Computed values

We ran r²SCAN on anhydrite (CaSO4) (Cmcm) and found that its longest S bond length in the first coordination shell is 1.480 Å. When indium sulfide (InS) (Pnnm, orthorhombic) ((001) in-plane biaxial strain of +1%) is calculated with r²SCAN, the longest S bond length in the first coordination shell is 2.557 Å and the relative change in the (001) interplanar spacing is -0.308 %. We ran r²SCAN on Sn3Pb3S2Se4 (C2) (-1% biaxial strain in the (010) plane) and found that its longest S bond length in the first coordination shell is 3.218 Å and its relative change in the (010) interplanar spacing is 0.926 %. We ran r²SCAN on ordered SrGaAlTe0.5S3.5 (Cm, monoclinic) (uniaxial strain ∥ [100]: -2.4%) (remark: doubtful: two programs disagree under PBEsol) and found that its longest S bond length in the first coordination shell is 2.299 Å. When InGaSTe (Pm) (+1% biaxial strain in the (001) plane) is calculated with PBEsol, the longest S bond length in the first coordination shell is 2.570 Å and the relative change in the (001) interplanar spacing is -0.449 %. We ran r2SCAN+D3(BJ) on Bi2 S2 Te1 (C2/m, monoclinic) (uniaxial strain ∥ [100]: +0.75%) and found that its longest S bond length in the first coordination shell is 2.757 Å and its average transverse strain is -0.263 %. When Cd2 S5 Se1 Zn4 (P1, triclinic) is calculated with r²SCAN, the longest S bond length in the first coordination shell is 2.547 Å. We ran r2SCAN+D3(BJ) on ordered Hf0.5Zr0.5S1.5Te0.5 (Cm, monoclinic) ((100) in-plane biaxial strain of -1.5%) and found that its longest S bond length in the first coordination shell is 2.568 Å and its relative change in the (100) interplanar spacing is 0.650 %. When ordered Cu2Sn0.5Ge0.5S3 (Cm, monoclinic) ((100) in-plane biaxial strain of +2%) is calculated with PBEsol, the longest S bond length in the first coordination shell is 2.550 Å and the relative change in the (100) interplanar spacing is -1.438 %. We ran HSE06 on Ga1 In1 S2 Se1 (Cm, monoclinic) ((001) in-plane biaxial strain of +0.75%) and found that its longest S bond length in the first coordination shell is 2.524 Å and its relative change in the (001) interplanar spacing is -0.556 %. We ran HSE06 on ordered Mg0.5Zn0.5S0.75Te0.25 (Amm2, orthorhombic) and found that its longest S bond length in the first coordination shell is 2.522 Å. We ran r²SCAN on ordered CuAlS1.5Te0.5 (C2, monoclinic) ((100) in-plane biaxial strain of +2.25%) and found that its longest S bond length in the first coordination shell is 2.378 Å and its relative change in the (100) interplanar spacing is -2.691 %. When Ag1 Cu1 Fr2 S4 Ti1 (C222, orthorhombic) (uniaxial strain ∥ [010]: -2%) is calculated with r²SCAN, the longest S bond length in the first coordination shell is 2.586 Å. We ran HSE06+D3 on ordered Hf0.5Zr0.5SSe (Cm, monoclinic) (uniaxial strain ∥ [010]: +2%) and found that its longest S bond length in the first coordination shell is 2.565 Å and its average transverse strain is -0.340 %.